When HfMoSe4 (P-3m1) is calculated with PBE+D3(BJ), the density is 7.477 g/cm³, the mean distance to the nearest neighbour is 2.603 Å, the lattice constant a is 3.455 Å, the lattice constant c is 25.36 Å and the mean distance from the Hf site to its 6 nearest neighbours is 2.640 Å.

We ran DFT (PBEsol) on CoGe2Ir3Si2 (P4mm) and found that its density is 12.59 g/cm³, its mean distance to the nearest neighbour is 2.428 Å, its lattice constant a is 4.604 Å, its lattice constant c is 5.208 Å and its mean distance from the Ir site to its 10 nearest neighbours is 2.695 Å.

We ran DFT (PBEsol) on Cu5In (Pmm2) and found that its density is 9.082 g/cm³, its mean distance to the nearest neighbour is 2.497 Å, its lattice constant a is 2.981 Å, its lattice constant b is 4.073 Å, its lattice constant c is 13.03 Å and its mean distance from the Cu site to its 12 nearest neighbours is 2.652 Å.

When Hf2ZrWSi4 (Pmm2) is calculated with DFT (PBEsol), the density is 9.264 g/cm³, the mean distance to the nearest neighbour is 2.621 Å, the lattice constant a is 3.674 Å, the lattice constant b is 7.478 Å, the lattice constant c is 4.856 Å and the mean distance from the W site to its 12 nearest neighbours is 2.903 Å.

We ran DFT (PBE) on InAuO (Cmme) and found that its density is 8.404 g/cm³, its mean distance to the nearest neighbour is 2.156 Å, its lattice constant a is 6.406 Å, its lattice constant b is 8.476 Å, its lattice constant c is 4.772 Å and its mean distance from the Au site to its 2 nearest neighbours is 2.033 Å.

We ran DFT (r2SCAN) on C3V2W (P-62c) and found that its density is 9.212 g/cm³, its mean distance to the nearest neighbour is 2.137 Å, its lattice constant a is 4.958 Å, its lattice constant c is 5.449 Å and its mean distance from the C site to its 6 nearest neighbours is 2.142 Å.

We ran PBE+D3(BJ) on In4TeSe2S (P3m1) (P3m1 order with 12% unlike pairs) and found that its density is 5.382 g/cm³, its mean distance to the nearest neighbour is 2.677 Å, its lattice constant a is 4.065 Å and its lattice constant c is 33.49 Å.

When MgCu2ZnO4 (Pm) is calculated with DFT (PBEsol), the density is 5.053 g/cm³, the mean distance to the nearest neighbour is 1.931 Å, the lattice constant a is 5.228 Å, the lattice constant b is 3.218 Å, the lattice constant c is 5.485 Å and the β of the conventional cell is 90.02 °.

When ordered Mg0.25Zn0.75O (Pmm2) is calculated with DFT (PBE), the density is 4.788 g/cm³ and the mean distance to the nearest neighbour is 1.994 Å.

We ran DFT (PBEsol) on NbBGe2 (R3m) and found that its density is 6.870 g/cm³, its mean distance to the nearest neighbour is 2.372 Å, its lattice constant a is 3.192 Å, its lattice constant c is 20.46 Å and its mean distance from the Nb site to its 3 nearest neighbours is 2.278 Å.

When half-Heusler HfNiSi (+3% biaxial strain in the (001) plane) is calculated with DFT (PBEsol), the density is 9.047 g/cm³, the mean distance to the nearest neighbour is 2.511 Å, the shortest distance from Hf to its first shell of neighbours is 2.511 Å, the longest distance from Hf to its first shell of neighbours is 2.511 Å and the strain normal to the (001) plane is -1.929 %.

We ran DFT (r2SCAN) on Sn2GeSiS8 (Pmmm) and found that its density is 3.853 g/cm³, its mean distance to the nearest neighbour is 2.400 Å, its lattice constant a is 3.558 Å, its lattice constant b is 8.474 Å, its lattice constant c is 8.500 Å and its mean distance from the S site to its first shell of neighbours is 2.514 Å.